When the reaction Al(N(CH3)2)3* → Al(N(CH3)2)2* + N(CH3)2* on Al/Ni-terminated NiAl(110) precovered with 2.4 acac per nm² (1.64 nm² cell, acac: acetylacetonate) is calculated with r2SCAN+rVV10//rev-vdW-DF2 (remark: the same calculation in rev-vdW-DF2 missed its lab check on clean surfaces' barriers), the activation energy from the adsorbed reactant is 0.84 eV, the transition-state energy relative to the gas-phase reactant is -0.14 eV and the ΔΔE_TS (covered − clean, each vs. gas phase) is 1.88 eV.
When the reaction Ti(N(CH3)2)2Cl2* → Ti(N(CH3)2)Cl2* + N(CH3)2* on Si-terminated C49-TiSi2(021) (axes a < c < b) is calculated with RPBE//rev-vdW-DF2 (remark: the reactant is unbound in this method, so this means little), the activation energy from the adsorbed reactant is 0.41 eV.
When the reaction Hf(NH2)Cp2Cl2* → HfCp2Cl2* + NH2* on Hf/N-terminated HfN(100) is calculated with rev-vdW-DF2 (remark: this method missed its lab check; an adsorbate's ring lies on the surface, and has nearly left its metal), the activation energy from the adsorbed reactant is 1.30 eV.
When the reaction CH3OH* → CH3O* + H* on Rh(111) precovered with 2.5 Me-amd per nm² (1.57 nm² cell, Me-amd: N,N'-dimethylacetamidinate) is calculated with rev-vdW-DF2 (remark: this method missed its lab check on clean surfaces' barriers), the activation energy from the adsorbed reactant is 0.75 eV and the reverse reaction barrier with respect to separately adsorbed products is 0.77 eV.
We ran RPBE//rev-vdW-DF2 on the reaction ZrCp2Cl2* → Zr(cyclo[CCHCHCHCH])CpCl2* + H* on Si-terminated ZrSi2(021) (axes c < a < b) (remark: the barrier may be far too high, as the path may not begin at the reactant's lowest pose; the reactant is unbound in this method, so this means little) and found that its activation energy from the adsorbed reactant is 1.25 eV.
We ran optB88-vdW//rev-vdW-DF2 on the reaction Ta(CH3)2* → Ta(CH2)(CH3)* + H* on N-terminated ε-TaN(10-11) (remark: the same calculation in rev-vdW-DF2 missed its lab check) and found that its activation energy from the adsorbed reactant is 0.47 eV.
When CoCl2* → CoCl* + Cl* on Si-terminated CoSi2(111) with 16.1 Si/nm² preadsorbed (surface cell area 1.12 nm²) is calculated with r2SCAN+rVV10//rev-vdW-DF2 (remark: the same calculation in rev-vdW-DF2 missed its lab check on clean surfaces' barriers; it may split as it lands), the activation energy from the adsorbed reactant is 0.92 eV.
We ran RPBE//rev-vdW-DF2 on the surface reaction Ni(cyclo[CCHCHCHCH])(CH2CHCH2)(ads) → Ni(CH2CHCH2)(ads) + cyclo[CCHCHCHCH](ads) on Ni2Al3(10-11) (Al termination) (remark: an adsorbate's ring lies on the surface, and has nearly left its metal) and found that its activation energy from the adsorbed reactant is 0.34 eV.